Calculated properties

ordered CdS₀.₅Se₀.₅ (Pmmn) was studied in r²SCAN, where its calculated maximum bandgap in the neighbourhood of the Fermi energy equals 0.254 eV and its calculated E_gap (HOMO-LUMO) equals 0.254 eV.
Within TM, the TaTi₂Si₃(100) surface (P2/m) (8.4 Å thick film) is found to have a DOS within ~0.2 eV of E_F of 0.733 states/eV per atom.
Within SOGGA, the AgTeI(010) surface (C2/m) (6.3 Å thick film) (remark: doubtful: it includes the strain energy of another functional's geometry) is found to have a surface energy σ of 0.38 J/m^2.
the MgRhNiIn(110) surface (F-43m) (4.4 Å thick film) was studied in vdW-DF3-opt1, where its work function equals 4.11 eV.
Within r2SCAN+rVV10, K8BC7 (C222) (close pair) is found to have a cell spin magnetic moment of 2 μ_B and a largest local magnetic moment (spin contribution) of 0.297 μ_B.
Within PBEsol, a neutral Ti-on-Sr antisite in SrCuTiH6 (F-43m) (36-atom cell) is found to have an average outward displacement of the defect's nearest neighbors of 0.112 Å and a maximum displacement of a host atom from its unrelaxed position of 0.321 Å.
A two-dimensional crystal of AsSe₂ (C2/m) (2 monolayers) was studied in rVV10, where its cleavage energy equals 0.47 J/m^2.
NiVO₄ (C2/c) was studied in r²SCAN, where its V/N equals 11.0 Å3/atom.
Fe₄NiAl₅ (P4/mmm) was studied in PBEsol, where its a equals 2.856 Å, its c-axis lattice parameter equals 14.14 Å, its crystal density equals 6.005 g/cc, its ⟨d_NN⟩ equals 2.455 Å and its minimum interatomic distance equals 2.435 Å.
A neutral rhodium-on-gallium antisite (8-fold site) in CrRh₄Ga₃ (R-3m) (supercell size: 32 atoms, reference: pure elements) was studied in PET-OMat-S (machine-learned potential), where its energy of formation equals 2.14 eV.
RbKCdO₂ (I4mm) was studied in PBEsol, where its Debye temperature Θ_D from the average sound velocity equals 212.7 K.
Within r²SCAN, the ScZr₃Cu₄(110) surface (P4/mmm) (11.3 Å thick film) is found to have a DOS within ~0.2 eV of E_F of 1.135 states/eV per atom.
A neutral phosphorus vacancy in MnMoP₂ (P6₃/mmc) (supercell size: 32 atoms) was studied in HSE06, where its DOS within ~0.4 eV of E_F equals 0.408 states/eV per atom, its spin polarisation in the vicinity of the Fermi level equals -40.25 %, its cell spin magnetic moment equals 22.56 μ_B and its largest local magnetic moment (spin contribution) equals 3.112 μ_B.
Within r²SCAN, the (101) surface of Mg4AlSn (P4/mmm) (7.7 Å film) is found to have a work function of 3.44 eV.
the La₃Pt₂CuIn₃(10-10) surface (P-62m) (20.0 Å thick film) was studied in AM05 (remark: doubtful: it includes the strain energy of another functional's geometry), where its surface energy σ equals 1.32 J/m^2.
Within PET-OMAD-S (machine-learned potential), CsLuTe₂ (R-3m) (remark: without LO-TO splitting) is found to have a maximum zone-center phonon frequency (no LO-TO splitting) of 127 cm^-1.
Within LDA, Se substituting for P (site 4 of 6) in In4GaAlP6 (P3m1) (1 in 18) is found to have a calculated E_gap (HOMO-LUMO) of 0.000 eV.
Within PBEsol, NiSbAs (Pmn2₁) is found to have a DOS within ~0.2 eV of E_F of 0.411 states/eV per atom, a Voigt–Reuss–Hill shear modulus of 51.44 GPa, an E_Hill of 134.2 GPa, a Voigt-Reuss-Hill Poisson ratio ν_VRH of 0.304, an isotropic aggregate V_P of 4.855 km/s and an isotropic aggregate V_S of 2.574 km/s.
La₂Fe₂P₂N (C2/m) was studied in PBEsol, where its DOS within ~0.2 eV of E_F equals 0.712 states/eV per atom, its Voigt–Reuss–Hill shear modulus equals 73.41 GPa, its E_Hill equals 185.8 GPa, its Voigt-Reuss-Hill Poisson ratio ν_VRH equals 0.266, its isotropic aggregate V_P equals 5.782 km/s and its isotropic aggregate V_S equals 3.267 km/s.
Within HSE06, the (001) surface of CaIrP (P213) (6.1 Å film) (remark: doubtful: it includes the strain energy of another functional's geometry) is found to have a surface energy σ of 1.44 J/m^2.
A neutral yttrium interstitial in Chevrel-phase YMo₆S₈ (supercell size: 30 atoms, reference: pure elements) was studied in SOGGA (remark: doubtful: it includes the strain energy of another functional's geometry), where its energy of formation equals -1.76 eV.
Within PBEsol, the Fe₅AlSi₄(101) surface (P4/mmm) (10.8 Å thick film) is found to have a work function of 4.46 eV.
Within PBEsol, TiNiAl₅ (Cm) is found to have a DOS within ~0.4 eV of E_F of 0.611 states/eV per atom.
Within HSE12, LiSrSb (P4/nmm) is found to have an elastic stiffness coefficient c44 of 28.16 GPa, a Voigt-Reuss-Hill Poisson ratio ν_VRH of 0.207, an isotropic aggregate V_P of 4.040 km/s, an isotropic aggregate V_S of 2.455 km/s and a Debye temperature Θ_D from the average sound velocity of 267.0 K.